Q: What does DD-r2SCAN give for an Au-for-Si substitution ($\mathrm{Au_{Si}}$) in zinc-blende Si$_{0.5}$Ge$_{0.5}$ (ordered alloy, total magnetic moment 1 μB for q = 0 and 0 μB for q = -1) (remark: the spin is unsure; such values missed their lab check)?
A: The free-to-bound emission linewidth at 0 K (electron capture in charge state 0) is 0.09 eV and the PL band width W(0 K) for hole capture by the -1 state is 0.07 eV.

Q: What does HISS give for a B interstitial ($\mathrm{B_{i}}$) in BN in F$\bar{4}$3m (N↑ − N↓ equivalent to 1 μB at q = 0 and 0 μB at q = -1) (remark: such values missed their lab check)?
A: The free-to-bound emission linewidth at 0 K (electron capture in charge state 0) is 0.65 eV and the PL band width W(0 K) for hole capture by the -1 state is 0.66 eV.

Q: What does DFT-r2SCAN give for a Mg-for-Ge substitution ($\mathrm{Mg_{Ge}}$) in quartz-type GeO$_2$ (N↑ − N↓ equivalent to 1 μB at q = +1 and 0 μB at q = 0) (remark: it has rearranged away from the named sites; the same atoms are lower as another defect; such values missed their lab check)?
A: The free-to-bound emission linewidth at 0 K (electron capture in charge state +1) is 0.48 eV.

Task: estimate the DFT-HSE06 result for an Al-for-Si substitution complexed with a vacancy on the N sublattice ($\mathrm{Al_{Si}}$–$\mathrm{V_{N}}$) in beta-Si$_3$N$_4$ (N site in a shell of 3 Si, mean radius 1.74 Å, charge states -1 and -2 with net moments of 1 μB and 0 μB respectively) (remark: the pair isn't bound at some charges; such values missed their lab check).
Answer: free-to-bound emission linewidth at 0 K (electron capture in charge state -1) 0.58 eV and PL band width W(0 K) for hole capture by the -2 state 0.58 eV